DFT results

| Formula | System | Method | Remark | Result |
|---|---|---|---|---|
| amorphous Ga2O3 | Ga atom (with a share of the trapped electrons; neighbours O at 1.88, 1.96 and 2.01 Å; nearest metal Ga at 2.50 Å; 3.27 Å from the defect) at interstitial H (charge -1; as a hydroxyl; nearest metals Ga at 2.4 Å, Ga at 2.4 Å, Ga at 2.5 Å, Ga at 3.0 Å and Ga at 3.2 Å) | LAK ΔSCF on r2SCAN geometries | not checked against measurements; a learned potential made the glass; metals trap two of the electrons; without the cell's charged background, about 0.2 eV higher per unit of positive charge | core-level Ga 2p binding-energy shift (relative to its element's mean in the defect-free film) -0.73 eV |
| a shorted capacitor of polar (Pca21) HfO2 (001) between Mo(110) electrodes | 8 cation planes thick, bcc Mo strained to fit the film, abrupt single-domain model, polarization counted from cubic fluorite, with 1/2 N added for each outermost cation at its top interface, polarized toward the top interface | LDA on r2SCAN+rVV10 geometries | not checked against measurements | shift of the top interface's electron barrier from the stoichiometric interface's -0.49 eV |
| alpha-cristobalite SiO2 (101) surface carrying 4.9 × 10¹⁴ single silanols/cm² | gain peak (mostly the wag of CH2 bonded to C and N) in the infrared difference spectrum (after less before, reacting groups only, field normal to the surface, 20 cm-1 line width) of the step O-H* + Hf(NEt2)4 → O-Hf(NEt2)3* + HNEt2, 1.6 nm² supercell | r2SCAN+rVV10 | such values missed their lab check in r2SCAN+rVV10; the product may have lower forms | harmonic wavenumber 1386 cm-1 |
| c-boron nitride | beryllium-vacancy pair (BeB–VN), charge -1, spin 1/2, about Cs symmetry, nucleus: B with 4 N at 1.56 to 1.57 Å, 2.5 Å from the atom with the most spin | hybrid DFT (HSE06) | in a test radical the isotropic part was over 25% off the all-electron value | isotropic ¹¹B hyperfine coupling a 12.4 MHz; axial ¹¹B hyperfine coupling b (A∥ = a + 2b) 1.18 MHz |
| bare TiN(100) | surface Ti atom (bonded to 5 N, and to C of the adsorbate; 0.1 Å below the adsorbate-free surface's top heavy atom; one of 4 alike) beside reacted CF (split into C (on N and Ti) and F (on Ti)), coverage 0.86 per nm² | PBEsol ΔSCF on r2SCAN+rVV10 geometries | its lab check passed, but had no case like this; its calibration, in a metal, may not carry over; other products may be lower | core-level Ti 2p3/2 binding energy (from the Fermi level, calibrated to one measured line) 454.86 eV |
| pre-reaction complex of the gas-phase ligand exchange CuI + Al(CH3)2Cl → CuCl + Al(CH3)2I | singlet spin state | PBE0-D3(BJ)//ωB97X-D3(BJ) | not checked against measurements | enthalpy at 298 K relative to the separated reactants -126.2 kJ/mol |
| vacant Si site near the boundary between Si3N4 and a Si(111) substrate | 3.7 Å into the Si from interface 1, Si coordination 4 | HISS | one site in one model; one charge is only metastable; the defect moves or rebonds away from this site; the same calculation in HSE06 missed its lab check | transition level above valence band of Si (+2/0) -0.13 eV; transition level above valence band of Si (+1/0) -0.56 eV; transition level above valence band of Si (-1/-2) 1.75 eV |
| short-circuited RuO2(100)/Pca2_1-Hf0.5Zr0.5O2(001)/RuO2(100) heterostructure with each electrode terminated by its O plane | 8 cation planes thick, ordered alloy, rutile RuO2 strained to fit the film, abrupt single-domain model, polarization counted from cubic fluorite, with 1/2 H added for each outermost cation at its top interface | r2SCAN+rVV10 | not checked against measurements; an electrode reconstructed; an energy is sensitive to spin | energy difference between the polarities (polarized up minus down) 0.35 J/m² |